Simulation summary

According to PET-OMAD-S (machine-learned potential), PtCu₂Al (P2/m) has a formation energy of -0.42 eV/atom.
At the PET-OMAD-S (machine-learned potential) level, Sc₃ZnC (Pm-3m) shows a formation energy of -0.48 eV/atom.
According to r2SCAN+D3(BJ), AgAlGeSe₂S₂ (C2) (remark: doubtful: it includes the strain energy of another functional's geometry) has a formation energy of -0.64 eV/atom.
According to DFT-r2SCAN, La₃CuN (P4/mmm) has a formation energy of -0.66 eV/atom.
According to DFT-PBEsol, In₃AlAs₃Sb (Pmm2) has a formation energy of -0.19 eV/atom.
According to SOGGA, PbCd₅Te₃S₃ (P1) has a formation energy of -0.40 eV/atom.
At the PBEsol+D3(BJ) level, HgZn₄Se₂Te₃ (R3m) (remark: doubtful: it includes the strain energy of another functional's geometry) shows a formation energy of -0.31 eV/atom.
According to DFT-r2SCAN, Ge₅S₂Se₃ (I4/mmm) has a formation energy of -0.14 eV/atom.
According to TM, Rb₄SSe (P4/mmm) has a formation energy of -1.09 eV/atom.
At the LAK level, SrNi₂In₃ (P6/mmm) shows a formation energy of -0.19 eV/atom.
At the MACE-MPA-0 (machine-learned potential) level, Sr₂PbSe₃ (P-3m1) shows a formation energy of -1.57 eV/atom.
At the r2SCAN+rVV10 level, GeSi₁₃ (R3m) shows a formation energy of 0.00 eV/atom.
According to DFT-r2SCAN, GaAlS₂ (Pnma) has a formation energy of -0.90 eV/atom.
According to DFT (LDA), WB₄ (P6₃/mmc) has a formation energy of -0.27 eV/atom.
According to DFT-PBEsol, HfIn₂Tl (I-4m2) has a formation energy of -0.02 eV/atom.
At the DFT-PBEsol level, Ba₃Al₄O₉ (R-3m) shows a formation energy of -2.88 eV/atom.
At the DFT-PBEsol level, BaSrCu₄O₄ (I-4m2) shows a formation energy of -1.41 eV/atom.
According to r2SCAN+rVV10, TiAlN₂ (I4₁/amd) has a formation energy of -1.63 eV/atom.
According to SevenNet-l3i5 (machine-learned potential), WMn₂ (Fd-3m) has a formation energy of -0.02 eV/atom.
According to SCAN, NiAg₄ (I4/m) (remark: doubtful: it includes the strain energy of another functional's geometry) has a formation energy of 0.18 eV/atom.
At the DFT-PBEsol level, SrZrP₂O₈ (P-3m1) shows a formation energy of -2.91 eV/atom.
At the mBEEF level, HfTaNb₂C₂ (P3m1) (remark: doubtful: it includes the strain energy of another functional's geometry) shows a formation energy of -0.57 eV/atom.
According to PET-OMat-S (machine-learned potential), Ag₂In₂Se₃S (C2) has a formation energy of -0.43 eV/atom.
According to optB86b-vdW, Y₂Cu₂In (Immm) (remark: doubtful: it includes the strain energy of another functional's geometry) has a formation energy of -0.38 eV/atom.